DFT results

r2SCAN meta-GGA gives Mn2Zn2C in P-3m1, no. 164 a shear modulus of 87 GPa and a Young's modulus of 214 GPa.